Pt3Ag4 in R3 | HSE06 | density of states N(E) averaged over approximately EF ± 0.4 eV 0.411 states/eV per atom